WZ indium arsenide, Cr$_{In}$ defect, site fraction 1/18 | hybrid DFT (HSE06) (remark: doubtful: it includes the strain energy of another functional's geometry) | substitutional energy 1.39 eV
RbAg$_{3}$Se$_{2}$ [C2/m, No. 12], neutral Se$_{i}$ defect, 36-atom simulation cell | hybrid DFT (HSE06) | calculated widest band gap in the vicinity of the Fermi level 1.179 eV | calculated highest occupied to lowest unoccupied eigenvalue gap 1.179 eV
Y₂IrNiAl [Imm2], (100) face, 4.1 Å film | hybrid DFT (HSE06) | calculated electronic band gap 0.00 eV
Hf$_{3}$PdNiAuAl$_{3}$ [P3, No. 143], neutral Pd$_{Hf}$ defect, 27-atom simulation cell | hybrid DFT (HSE06) | density of electronic states g(E) within roughly 0.4 eV on either side of the Fermi level 0.434 states/eV per atom